DFT results

Hf2ZrAu (P42/mmc); r²SCAN; volume per atom 20.4 Å³/atom
CaIn2Te2I2 (P3m1), no spin; r²SCAN+rVV10; computed Eg^dir 1.51 eV